DFT results

calcium iron nickel carbide (Ca4Fe2NiC5) (C2/m, no. 12) / PBE / net spin moment 0.0 μB per atom
CdSe3TeZn3 (Cm, no. 8), -3.6% uniaxial strain along [010] / PW91 / computed band gap Eg 0.1 eV
calcium iridium oxide (Ca2Ir2O5) (Pbam, no. 55), on the lattice of Ca2Co2O5 / LDA / N(E) within ~0.4 eV of EF 0.438 states/eV per atom
intermetallic MnCo2 (P-3m1, no. 164) / PBEsol / mean atomic volume 10 A^3/atom
intermetallic TiCo2 (Fd-3m, no. 227), on the lattice of ZrCo2 / r²SCAN (remark: doubtful) / net spin moment 0.7 μB per atom
CNNbTi (R3m, no. 160), on the lattice of ZrNbCN / PBEsol / in-plane ρλ product 7.688 10⁻¹⁶ Ω m² / ρλ along the c-axis 14.71 10⁻¹⁶ Ω m²
Ni2Ge (dinickel germanide) (P63/mmc, no. 194), +2% biaxial strain in the (0001) plane, other dimensions held / PET-MAD-S 1.6 (machine-learned potential) / E_strain 13.40 meV atom⁻¹ / average in-plane stress (tensile positive) 8.826 GPa
GeHfO8Si2 (Pmmm, no. 47), +3.6% uniaxial strain along [100], other dimensions held / GLLB-SC / computed direct gap Eg,dir 3.625 eV